Calculated properties

1. bare α-quartz SiO2(0001), closed by siloxane bridges, reaction ZrCl4 → ZrCl3* + Cl* (dissociative adsorption), 1.44 nm² cell: transition-state theory on rev-vdW-DF2//r²SCAN+rVV10 (remark: r2SCAN+rVV10 missed its lab check on barriers; may be largely strain) log10 of the number of barrier crossings per second per free site from the gas at 1 Torr and 100 °C -45.0, log10 of the number of barrier crossings per second per free site from the gas at 1 Torr and 200 °C -35.4, log10 of the number of barrier crossings per second per free site from the gas at 1 Torr and 300 °C -29.1, log10 of the number of barrier crossings per second per free site from the gas at 1 Torr and 400 °C -24.6, log10 of the rate constant (s⁻¹) for reaction from the adsorbed state at 100 °C -37.9, log10 of the rate constant (s⁻¹) for reaction from the adsorbed state at 200 °C -27.4